First-principles data

Calculations on NiPdPtSi$_3$ (space group No. 160) with optB88-vdW yield an electronic DOS in a window of about ±0.2 eV centered on the Fermi energy of 0.364 states/eV per atom.

With LDA, we obtain for InMgSnZn (space group No. 156) an electronic DOS in a window of about ±0.2 eV centered on the Fermi energy of 0.411 states/eV per atom and an average Fermi velocity of 8.676 10⁵ m/s.

Calculations on CHgNiRh$_2$ (space group No. 123) with HSE06 yield an electronic DOS in a window of about ±0.2 eV centered on the Fermi energy of 0.122 states/eV per atom, a modulus of rigidity (Hill average) of 88.26 GPa, a VRH-averaged elastic modulus E of 234.6 GPa, an elastic stiffness coefficient c$_{11}$ of 387.0 GPa, an elastic stiffness coefficient c$_{12}$ of 164.7 GPa and an elastic stiffness coefficient c$_{13}$ of 163.1 GPa.

Calculations on Cu$_3$Mg$_2$S$_4$Te (space group No. 160) (+3% uniaxial strain along [0001], other dimensions held) with r2SCAN-L yield an electronic DOS in a window of about ±0.2 eV centered on the Fermi energy of 0.683 states/eV per atom.

Calculations on GaLa$_3$Zn$_2$ (space group No. 123) (+1.5% biaxial strain in the (100) plane) with r2SCAN+SOC yield an electronic DOS in a window of about ±0.2 eV centered on the Fermi energy of 1.026 states/eV per atom, a strain energy per atom of 2.317 meV atom⁻¹ and a mean in-plane stress σ$_∥$ (positive = tensile) of 0.986 GPa.

Calculations on CdPt$_2$SrZn (space group No. 119) (on the lattice of SrPt2ZnIn) with r²SCAN yield an electronic DOS in a window of about ±0.2 eV centered on the Fermi energy of 0.367 states/eV per atom, an intraband plasma frequency ω$_p$ (isotropic average) of 5.011 eV, an ω$_p$ (basal plane) of 4.630 eV, a bare c-axis plasma frequency ω$_p$,c of 5.698 eV, an orientationally averaged ρλ figure of merit of 16.00 10⁻¹⁶ Ω m² and an in-plane ρ$_0$ × λ (⊥ c) of 19.01 10⁻¹⁶ Ω m².

With HSE06+D3(BJ), we obtain for Te$_2$Zr (space group No. 166) (+2.4% uniaxial strain along [11-20]) an electronic DOS in a window of about ±0.2 eV centered on the Fermi energy of 0.183 states/eV per atom, an average Fermi velocity of 5.637 10⁵ m/s, a strain energy per atom of 3.864 meV atom⁻¹ and an axial stress under uniaxial loading (tensile positive) of 1.777 GPa.

Calculations on AgSSb (space group No. 31) with HSE06 yield an electronic DOS in a window of about ±0.2 eV centered on the Fermi energy of 0.266 states/eV per atom, a modulus of rigidity (Hill average) of 12.26 GPa, a VRH-averaged elastic modulus E of 34.14 GPa, a ν (Hill average) of 0.393, a longitudinal wave speed c$_L$ in a polycrystal of 3.337 km/s and a transverse wave speed c$_T$ in a polycrystalline solid of 1.403 km/s.

Calculations on As$_2$CaNi$_2$ (space group No. 164) with AM05 yield an electronic DOS in a window of about ±0.2 eV centered on the Fermi energy of 0.591 states/eV per atom.

With EV93, we obtain for Fe$_2$Na$_2$OTe$_2$ (space group No. 139) an electronic DOS in a window of about ±0.2 eV centered on the Fermi energy of 0.398 states/eV per atom, a spin polarization near the Fermi level of -67.79 % and a largest atomic spin magnetic moment of 3.440 μ_B.

Calculations on Ag$_4$SbSn (space group No. 123) (+1% biaxial strain in the (110) plane) with HSE06 yield an electronic DOS in a window of about ±0.2 eV centered on the Fermi energy of 0.348 states/eV per atom.

With LDA, we obtain for Ba2AuTlO4 (space group P4/mmm) (on the lattice of Ba2AuInO4) an electronic DOS in a window of about ±0.2 eV centered on the Fermi energy of 0.038 states/eV per atom.

With OFR2, we obtain for Ag$_2$AuIn (space group No. 47) an electronic DOS in a window of about ±0.2 eV centered on the Fermi energy of 0.281 states/eV per atom and an average Fermi velocity of 12.35 10⁵ m/s.

With WC, we obtain for TaAg3 (space group P-6m2) an electronic DOS in a window of about ±0.2 eV centered on the Fermi energy of 0.486 states/eV per atom and an average Fermi velocity of 6.278 10⁵ m/s.

With SCAN+rVV10, we obtain for AuCu$_2$In (space group No. 123) an electronic DOS in a window of about ±0.2 eV centered on the Fermi energy of 0.267 states/eV per atom and an average Fermi velocity of 11.35 10⁵ m/s.

Calculations on PdSe2 (space group Pnnm) with HSE06 yield an electronic DOS in a window of about ±0.2 eV centered on the Fermi energy of 0.474 states/eV per atom.